crystal, symmetry, functional, volume [Å³ per atom]
monoclinic K3NaMgTeO6, "C2, #5", r2SCAN, 13.6